Formula & System & Method & Remark & Activation energy for reaction out of the adsorbed state from the Arrhenius equation at 400 °C [eV] & log10 k_fwd (k_fwd in s⁻¹, adsorbed reactant) at 400 °C \\
\hline
OH-terminated amorphous SiO2 (4.1 OH nm⁻²) & reaction O-H* + MoOCl4 → O-MoOCl3* + HCl at a full inhibitor layer of bis(dimethylamino)dimethylsilane (bound by SiMe2(NMe2)2 + H* → SiC4H12N* + C2H7N; 2.1 per nm²), 1.45 nm² cell, gas at 10 Pa & transition-state theory on rev-vdW-DF2//r²SCAN+rVV10 & not checked against measurements; one patch of a glass that a learned potential made; the adsorbed precursor is ionized, so this holds only at about one per cell; the slab has a lower form; with estimated vibrations & 1.23 & 2.6 \\